## OH-terminated a-SiO2, 4.1 OH/nm², etch step (*O)2SiF(OH) + HCl(g) → (*O)2SiClF + H2O(g) (HCl replacing OH), starting geometry around one Si atom: Si-F bond of 1.59 Å, Si-O bonds of 1.59, 1.61 and 1.63 Å, in a cell of 1.45 nm²
transition-state theory on r²SCAN+rVV10 results
remark: this method missed its lab check on barriers; one patch of a glass that a learned potential made; one site of one small amorphous model; the reference surface relaxed to a lower form; the surface is metastable, as it has a lower form
log10 of the reaction rate per free site (s⁻¹) from the gas at 1 Torr and 25 °C: -6.0
log10 of the reaction rate per free site (s⁻¹) from the gas at 1 Torr and 250 °C: -2.6
log10 of the reaction rate per free site (s⁻¹) from the gas at 1 Torr and 600 °C: -0.7
base-10 logarithm of the forward rate constant in s⁻¹ at 25 °C, with the adsorbed state as the initial state: -1.5
base-10 logarithm of the forward rate constant in s⁻¹ at 250 °C, with the adsorbed state as the initial state: 4.0
base-10 logarithm of the forward rate constant in s⁻¹ at 600 °C, with the adsorbed state as the initial state: 6.9

## amorphous HfO2 film surface with an areal OH density of 6.7/nm², reaction C3H7Cl2OSi* + H* → C3H8Cl2OSi at a full inhibitor layer of trichloro(propyl)silane (bound by Si(nPr)Cl3 + H* → SiC3H7Cl2* + HCl; 2.5 per nm²), in-plane cell area 1.19 nm²
r²SCAN+rVV10 results
remark: one patch of a glass that a learned potential made
Bader atomic charge of the H atom taking part in the reaction, at the transition state: 0.67 e
Bader atomic charge of the Cl atom taking part in the reaction, at the transition state: -0.78 e

## gas-phase dissociative ionization e⁻ + SiMe2(NH2)2 → SiMe(NH2)2 + CH3⁺ + 2 e⁻
r²SCAN-D4//ωB97X-D3(BJ) results
remark: not checked against measurements
minimum energy thermochemically required for the reaction at 0 K: 13.78 eV

## the gas-phase dissociative electron attachment e⁻ + MnOCl → MnO⁻ + Cl
ωB97M-V//ωB97X-D3(BJ) results
remark: not checked against measurements; spin-contaminated
minimum energy thermochemically required for the reaction at 0 K: 2.39 eV

## α-aluminium oxide, Si replacing Al (Si_Al), defect charge of +1
DFT (PBEsol) results
on-site spring constant k_min of silicon in the most compliant direction: 25.8 eV/Å²
on-site IFC of Si (intermediate axis): 28.2 eV/Å²
largest eigenvalue of the on-site force-constant matrix of Si: 28.2 eV/Å²

## tetragonal moly disilicide (I4/mmm, tetragonal), C11b-type structure, tensile axis [101], uniaxial stress state
r2SCAN meta-GGA results
true stress in tension at 1% strain: 4.86 GPa
true stress in tension at 2.5% strain: 11.6 GPa
true stress in tension at 5% strain: 21.1 GPa
true stress in tension at 7.5% strain: 28.2 GPa
true stress in tension at 10% strain: 33.3 GPa

## gaseous CrOF, name: fluorooxochromium
ωB97M-V//ωB97X-D3(BJ) results
remark: not checked against measurements; spin-contaminated
IP_vert: 9.61 eV

## cobalt disilicide(110) slab, fluorite structure, unreconstructed, vicinal to (111), terraces terminated by a complete Si-Co-Si trilayer, third most stable edge termination in PBEsol at mid-range chemical potentials, lowest-coordinated atom 4-fold Co, Si deficit of 1 per period relative to bulk plus terraces
r²SCAN+rVV10 on rescaled PBEsol geometries results
remark: not checked against measurements
surface energy per unit area (chemical potentials midway between the pure elements' limits): 3.0 J m⁻²

## the reaction Co(cyclo[CCHCHCHCH])(CO)2* → Co(CO)2* + cyclo[CCHCHCHCH]* on Co/Si-terminated CoSi(100)
harmonic transition-state theory on rev-vdW-DF2 results
remark: this method missed its lab check on barriers; the barrier may be far too high, as the path may not begin at the reactant's lowest pose; only an estimate, as no saddle converged
log₁₀ of the forward rate constant kf (s⁻¹) at 200 °C: 5.2
log₁₀ of the forward rate constant kf (s⁻¹) at 300 °C: 6.8
log₁₀ of the forward rate constant kf (s⁻¹) at 400 °C: 7.9
log10 kb (s⁻¹ per site, unit coverages) at 300 °C: 7.2

## gas-phase dissociative ionization e⁻ + Zn(OSiMe3)2 → Zn(OSiMe3)⁺ (rearranged) + OSiMe3 + 2 e⁻
B2GP-PLYP-D3(BJ)//ωB97X-D3(BJ) results
remark: not checked against measurements
minimum energy thermochemically required for the reaction at 0 K: 10.56 eV

## clean TiN(100) versus amorphous Al2O3 with a surface OH density of 7.2 per nm², initial uptake of bis(tert-butylimido)bis(dimethylamido)molybdenum after the inhibitor butanal (100 Pa; a layer with a one-molecule gap in each cell wherever it stays), partial pressure of the precursor: 10 Pa
transition-state theory on optB88-vdW//r²SCAN+rVV10 (no better than guessing on published processes) results
remark: r2SCAN+rVV10 missed its lab check on sticking probabilities; first steps on ideal surfaces, not a film's selectivity; one patch of a glass that a learned potential made; the slab has a lower form; this approach missed its lab check on selectivity; uptake on Al2O3 is rough; uptake on TiN(100) is rough
decimal log of the ratio of uptake rates on TiN(100) and on Al2O3 at 150 °C: -26.5
decimal log of the ratio of uptake rates on TiN(100) and on Al2O3 at 250 °C: -24.2

## polar orthorhombic (Pca21) HfO2 with Al on 6.25% of the cation sites and compensating vacancies on 1.56% of the O sites, uniform cation-plane-crossing switching path through Pbcm (oxygen crosses), (111) film, ε_biax = -1%, one quasirandom Hf30Al2O63 cell
DFT (PBEsol) results
remark: not checked against measurements
polarisation switching barrier: 145.8 meV per formula unit
total energy change on polarization reversal with the dopant configuration frozen: 8.6 meV per formula unit
c-axis spontaneous polarization, half the polarization change on switching: 70.9 μC/cm²

## bare W(110) surface, one impact of a neutral 35 eV Ar atom, normal impact, in-plane distance from the aim point 0.87 Å for outermost-layer W and 0.84 Å for W at depth 2.1 Å, sample at 0 K, depths referenced to the topmost host atom, negative outward
r²SCAN molecular dynamics results
remark: one trajectory, not a mean
projectile depth d(t = 1 fs): -4.17 Å
projectile depth d(t = 6 fs): -3.52 Å
projectile depth d(t = 11 fs): -2.87 Å
projectile depth d(t = 16 fs): -2.22 Å
projectile depth d(t = 21.3 fs): -1.58 Å
projectile depth d(t = 26.4 fs): -1.12 Å

## Sc/W co-doped tetragonal Hf0.5Zr0.5O2 (P42/nmc) with 6.25% Sc and 3.12% W on the cation sites, σ = 0, single SQS configuration, Zr15Hf14Sc2WO64
r²SCAN+rVV10 results
mean net Bader charge of Sc: 2.14 e
mean net Bader charge of Hf: 2.74 e
mean net Bader charge of Zr: 2.70 e
mean net Bader charge of W: 3.09 e
mean net Bader charge of O: -1.35 e

## orthorhombic SrZn5 (Pnma, orthorhombic), r²SCAN geometry, b < c < a setting
LAK results
average Fermi velocity: 5.69 ×10⁵ m/s

## the gas-phase dissociative electron attachment e⁻ + W(CO)5(N2) → W(CO)5⁻ + N2
PBE0-D3(BJ)//ωB97X-D3(BJ) results
remark: not checked against measurements
minimum energy thermochemically required for the reaction at 0 K: -1.18 eV

## neutral Fe atom interacting with a neutral Bi atom in vacuum, head-on approach along the lowest potential curve found, at the stated c.m. energy
scalar-relativistic PBE0 results
remark: not checked against measurements; lacks spin-orbit coupling, which matters here
distance of closest approach at 1 eV: 2.005 Å
distance of closest approach at 3 eV: 1.886 Å
distance of closest approach at 10 eV: 1.680 Å
distance of closest approach at 30 eV: 1.441 Å
distance of closest approach at 100 eV: 1.157 Å
distance of closest approach at 300 eV: 0.904 Å

## HF adsorbed on Mo(321) already carrying 10.8 F adatoms per square nanometre, slab cell with a surface area of 1.11 nm²
rev-vdW-DF2 results
q_ads (Bader): -0.01 e
ΔΦ (after minus before adsorption): -0.06 eV
highest harmonic wavenumber of the adsorbate: 3738 cm^-1

## oxidative addition reaction PtCl2(CO)2 + N2H4 → Pt(NH2)2Cl2(CO)2 in the gas phase
ωB97X-D3(BJ) results
first reactant's Hirshfeld charge on platinum: 0.33 e
d(N–N) of the reacting bond in the second reactant: 1.42 Å
Mayer bond order of the reactive nitrogen–nitrogen bond in reactant 2: 1.08
Hirshfeld charge of the reacting N atom in the second reactant: -0.23 e

## rock salt Al0.67Sc0.33N with Ca on 18.8% of the cation sites and compensating vacancies on 6.25% of the N sites, stress-free, one quasi-random Al23Sc16Ca9N45 cell
HSE06 on r²SCAN+rVV10 geometries results
remark: this method missed its lab check
computed bandgap (counting any defect levels): 1.8 eV

## amorphous In-Ga-Zn oxide (In:Ga:Zn = 1:4:1), O atom (bonded to 1 In and 2 Ga; 3.56 Å from the defect) at interstitial H (charge -1; as H on metal; nearest metals Ga at 1.6 Å, Ga at 2.9 Å, Ga at 3.1 Å, In at 3.2 Å and In at 3.2 Å)
LAK on r²SCAN geometries results
remark: such values missed their lab check; a learned potential made the glass; usually not the lowest form at this charge; includes a lasting rearrangement of the glass
C_Q(¹⁷O): 4.11 MHz

## beryllium-doped tetragonal Hf0.5Zr0.5O2 (space group P42/nmc) with Be on 3.12% of its cation sites and compensating vacancies on 1.56% of its O sites, σ = 0, single SQS configuration, Zr16Hf15BeO63
r²SCAN+rVV10 results
effective number of nearest neighbors of O: 3.2
mean interatomic distance from O to its bonded neighbors: 2.111 Å

## Ge on Sn's site beside a vacancy of S in free-standing monolayer 1T-SnS2
HSE06 hybrid DFT results
remark: a lower bound, as the guest's own compounds aren't counted; not checked against measurements
E^f(q = 0) at the Sn-rich limit, Ge chemical potential set by bulk Ge in the diamond structure: 1.60 eV
E^f(q = 0) at the S-rich limit, Ge chemical potential set by bulk Ge in the diamond structure: 0.92 eV

## an isolated pair of neutral N and Au atoms, lowest electronic state found, relative to the separate atoms
scalar-relativistic PBE0 results
remark: not checked against measurements
interatomic potential at 0.5 Å: 856.8 eV
interatomic potential at 0.6 Å: 471.5 eV
interatomic potential at 0.7 Å: 264.2 eV
interatomic potential at 0.8 Å: 151.8 eV
interatomic potential at 0.9 Å: 89.05 eV
interatomic potential at 1 Å: 52.55 eV

## NBN(a) → BN(a) + N(a) on the Ir(211) facet
RPBE//rev-vdW-DF2 results
remark: not checked against measurements
energy of reaction with all species adsorbed separately: -1.18 eV

## O(2×2)/Ru(0001) surface with hcp-site O at 1/4 ML coverage, C atom (in C14H17Ru; bonded to H, 2 C and Ru; one of 7 alike) of the adsorbed product of the step Ru(EtCp)2 → C14H17Ru* + H* (Ru(EtCp)2 dissociates at a C-H bond of an ethyl's CH3), surface coverage 0.99 nm⁻²
r²SCAN on r²SCAN+rVV10 geometries results
remark: the product may have lower forms
initial-state Bader charge of C (no core hole): -0.19 e
Q_Bader of C (final state, incl. core-hole charge): -1.23 e
ΔN_Bader of the adsorbate (core-hole state minus ground state, overestimates charge transfer): 0.49
highest minus lowest initial-state C 1s core-level shift (CLS) among like atoms: 0.14 eV

## Ga2O3 in the amorphous state, O atom (bonded to 3 Ga; to 4 Ga without the defect; 3.32 Å from the defect) at interstitial H (charge +1; as a hydroxyl; nearest metals Ga at 2.5 Å, Ga at 2.6 Å, Ga at 2.9 Å, Ga at 3.0 Å and Ga at 3.3 Å)
HSE06 on r²SCAN geometries results
remark: such values missed their lab check; a learned potential made the glass
C_Q(¹⁷O): 2.94 MHz

## free-standing (100) slab of monoclinic (P21/c) Hf0.5Zr0.5O2 with 5 cation layers, Hf and Zr ordered on alternating planes, unpassivated
r²SCAN+rVV10 results
remark: not checked against measurements
⟨d_bond⟩ in cation layer 1 from the higher-E_vac face: 2.078 Å
⟨d_bond⟩ in cation layer 2 from the higher-E_vac face: 2.131 Å
⟨d_bond⟩ in cation layer 3 from the higher-E_vac face: 2.133 Å
⟨d_bond⟩ in cation layer 4 from the higher-E_vac face: 2.148 Å
⟨d_bond⟩ in cation layer 5 from the higher-E_vac face: 2.050 Å

## Mg and Si co-doped wurtzite AlN (16.7% and 16.7% of cation sites, respectively), (0001)-oriented film at +1% biaxial strain, single Al32Mg8Si8N48 special quasirandom structure, monodomain
r²SCAN+rVV10 results
remark: not checked against measurements
elastic stiffness constant C11: 357 GPa
elastic stiffness constant C12: 119 GPa
elastic stiffness constant C13: 104 GPa
elastic stiffness constant C33: 321 GPa
elastic stiffness constant C44: 117 GPa

## interstitial C at the coincidence interface of Si-terminated CoSi2(111) with β-Si3N4(0001), area per solute 0.49 nm², supercell with 4:1 surface cells, rotation angle 0°, in-plane strains in Si3N4 of -1.2% and -1.2%
DFT (PBEsol) results
remark: the same calculation in r2SCAN missed its lab check; an idealized interface, with no sites tried inside the Si3N4; the fracture surfaces are metastable
Rice-Wang change in work of separation per solute atom, solute on the CoSi2 fracture surface (negative if embrittling): 0.22 eV

## an O vacancy holding two H in amorphous In-Ga-Zn oxide (In:Ga:Zn = 4:1:1), mean over sites
r²SCAN + transition-state theory results
remark: a learned potential made the glass; not checked against measurements; in r2SCAN it would probably ionise first at some sites
order of magnitude (log10) of the per-second rate of the lowest-barrier H hop among the metals at 100 °C, charge state 0: 1.8
order of magnitude (log10) of the per-second rate of the lowest-barrier H hop among the metals at 250 °C, charge state 0: 5.0
order of magnitude (log10) of the per-second rate of the lowest-barrier H hop among the metals at 400 °C, charge state 0: 6.7

## OH- and H-passivated Si(100)-2×1 (one of each per dimer, OH lining one side of the row and H the other), C atom (in a molecule with no bond to the surface; bonded to 2 C and N) of intact adsorbed aniline, surface coverage 0.85 nm⁻²
r²SCAN ΔSCF on r²SCAN+rVV10 geometries results
remark: not checked against measurements
ΔBE(C 1s) vs. C bonded to N and 2 C in C6H5NH2(g): -0.87 eV
initial-state part of the C 1s shift (relative to C bonded to N and 2 C in gaseous aniline): 0.30 eV
final-state (screening) part of the C 1s shift (relative to C bonded to N and 2 C in gaseous aniline): -1.17 eV